{"formula": "ScHf2Te4 (scandium hafnium telluride)", "sg": "C2/m, monoclinic", "xc": "r2SCAN+rVV10", "reflectance dip wavelength [nm]": 640, "minimum reflectance of the dip [%]": 28}
{"formula": "Ba3YbRuIrO9", "sg": "P63mc", "xc": "r2SCAN meta-GGA", "n(Ru 4d) per atom summed over filled states": 5.6, "occupied Ru 4d band center relative to the valence band maximum [eV]": -4.90, "n(Ir 5d) per atom summed over filled states": 6.6, "occupied Ir 5d band center relative to the valence band maximum [eV]": -3.97, "n(O 2p) per atom summed over filled states": 5.0, "occupied O 2p band center relative to the valence band maximum [eV]": -3.64}